compound	symmetry	functional	remark	ΔH_f [eV/atom]
BaSr3Cl4I4	I4mm	SG4	doubtful: it includes the strain energy of another functional's geometry	-2.07
yttrium gold carbide (YAuC2)	Amm2, No. 38	DFT-r2SCAN	-	0.15